| Crystal | System | Theory | Remark | O 1s binding energy shift in the initial-state approximation, relative to the O mean in the pristine film [eV] | O 1s binding energy shift without final-state effects, relative to the same atom in the absence of the defect [eV] |
|---|---|---|---|---|---|
| amorphous InGaZnO4 of low density (4.75 g/cm³) | O atom (bonded to 2 In and 1 Ga; 3.60 Å from the defect) at an O vacancy holding one H (charge -1; as H on metal; the missing O was bonded to 3 In; nearest metals In at 2.0 Å, In at 2.6 Å, In at 2.9 Å, Zn at 3.1 Å and In at 3.6 Å) | r2SCAN | not checked against measurements; a learned potential made the glass; metals trap two of the electrons, and in HSE06 such forms are almost never as stable as charge +1; without the cell's charged background, about 0.2 eV higher per unit of positive charge; with the core hole its sign may differ | 0.07 | 0.17 |